Calculations on Mo2CrMn3 intermetallic (No. 166) with BLYP yield a ΔHf of 0.00 eV per atom.